Computed values

amorphous InGaZnO4, O atom (bonded to 1 In, 1 Ga and 2 Zn; 3.07 Å from the defect) at interstitial H (charge +1; as a hydroxyl; nearest metals Ga at 2.4 Å, Zn at 2.4 Å, Zn at 2.5 Å, Zn at 2.8 Å and Ga at 2.9 Å); r2SCAN (remark: not checked against measurements; a learned potential made the glass; without the cell's charged background, about 0.2 eV higher per unit of positive charge; with the core hole its sign may differ); O 1s BE shift (initial state only) vs. mean O BE of the defect-free film: -0.23 eV; defect-induced initial-state shift in the O 1s binding energy of the same atom: -0.23 eV